Simulation summary

| Crystal | Symmetry | Case | Theory | Result |
|---|---|---|---|---|
| Ag2Pd3Sb | P2/m | - | HISS | calculated band gap 0.0 eV |
| C4Hf3W(010) surface | C2/m | 4.8 Å thick layer | PBEsol | density of electronic states g(E) within roughly 0.2 eV on either side of the Fermi level 0.431 states/eV per atom |